First-principles data

Q: What does RPBE//rev-vdW-DF2 give for the reaction MoBr4* + Zn* → MoBr3* + ZnBr* on Mo(110) precovered with 14.3 Zn per nm² (1.12 nm² cell) (remark: the barrier may be too low, as DFT didn't follow the whole path; DFT didn't follow the whole path)?
A: The activation energy relative to the separately adsorbed reactants is 0.32 eV.

Task: estimate the rev-vdW-DF2 result for H adlayer on the Si-terminated CoSi₂(111) surface (periodic surface cell of 1.12 square nanometres).
Answer: work function at a coverage of 21.5 per nm² 4.72 eV, mean Bader charge per adsorbate at 21.5 per nm² -0.42 e, work function at a coverage of 23.3 per nm² 4.58 eV and mean Bader charge per adsorbate at 23.3 per nm² -0.42 e